crystal  space group  theory  remark  E_form [eV/atom]
Al4P2AsSb  Pmm2  SCAN  -  -0.53
TaNb₂TiC₃  R3m  OFR2  doubtful: it includes the strain energy of another functional's geometry  -0.72
MoWN2  P-6m2  vdW-DF3-opt1  doubtful: it includes the strain energy of another functional's geometry  -0.18
AlIn3Te4  Pm-3m  PBEsol  -  -0.25
ZrTiCSe  R3m  PBEsol  -  -1.21
Pb₃HgSTe₃  R3m  r2SCAN  -  -0.29
TiHf₂Se₆  C2/m  r²SCAN+D3(BJ)  -  -1.46
W₂MoTa  Fm3̄m  rMS-RPBEl  -  -0.08
ordered In₀.₂₅Ga₀.₂₅Al₀.₅Sb  C2/m  HSE06  -  0.03
ordered Hg₀.₆Zn₀.₄Se₀.₄Te₀.₆  Imm2  HSE06  -  -0.46
In₃Co₂Hf₃  P6̄2m  BLYP  doubtful: it includes the strain energy of another functional's geometry  -0.18
ordered Zn₀.₅Cd₀.₅SnSb₂  I4̄  HSE06  -  -0.11